Crystal  Case  Method  Remark  ⁶⁷Zn quadrupolar coupling constant C_Q [MHz]  Asymmetry η_Q of the quadrupole coupling tensor
amorphous InGaZnO4  Zn atom (neighbours O at 1.91, 1.93, 2.09, 2.14 and 2.35 Å; nearest metal In at 2.96 Å; 2.59 Å from the defect) at interstitial H (charge +1; as a hydroxyl; nearest metals Zn at 2.4 Å, Zn at 2.5 Å, Zn at 2.6 Å, In at 2.7 Å and Zn at 2.9 Å)  DFT-r2SCAN  such values missed their lab check; a learned potential made the glass; includes a lasting rearrangement of the glass; the sign means little, as η is near 1  15.9  0.93